First-principles data

Compound  Space group  System  Theory  Remark  Result
gaseous CrOF  -  name: fluorooxochromium  binary-encounter-Bethe (BEB) theory on Hartree-Fock orbitals with an ωB97M-V threshold  not checked against measurements; its ionization threshold is unsure; Hartree-Fock's electronic state may differ from DFT's  total electron ionization cross section at 10 eV 0.0144 Å²; total electron ionization cross section at 12 eV 0.0937 Å²; total electron ionization cross section at 15 eV 0.261 Å²; total electron ionization cross section at 20 eV 1.08 Å²; total electron ionization cross section at 30 eV 2.63 Å²; total electron ionization cross section at 50 eV 4.21 Å²
gas-phase reaction TeH(hmds) → Te + SiMe3(NHSiMe3)  -  hmds: bis(trimethylsilyl)amido  CCSD(T)//PBE0-D3(BJ)  not checked against measurements; the products need a change of spin  enthalpy of activation at 298 K (one step) 135.0 kJ mol⁻¹
Li2Pd3B  P4332, no. 212  crystal structure from r2SCAN  DFT (PBEsol)  -  specific Sharvin conductance, (001) plane 0.339 ×10¹⁵ S/m²; specific Sharvin conductance, (110) plane 0.336 ×10¹⁵ S/m²; specific Sharvin conductance, (111) plane 0.336 ×10¹⁵ S/m²
a-InGaZnO (In:Ga:Zn = 2:1:2)  -  Ga atom (neighbours O at 1.84, 1.87 and 1.87 Å; H at 1.57 Å; nearest metal In at 3.01 Å; 1.57 Å from the defect) at an O vacancy holding one H (charge +1; as H on metal; the missing O was bonded to 2 Ga and 1 Zn; nearest metals Ga at 1.8 Å, Zn at 2.1 Å, Ga at 2.3 Å, Zn at 2.9 Å and In at 3.2 Å)  LAK on r2SCAN geometries  such values missed their lab check; a learned potential made the glass; the sign means little, as η is near 1  gallium-71 quadrupolar coupling C_Q 12.7 MHz; quadrupolar asymmetry parameter η_Q 0.96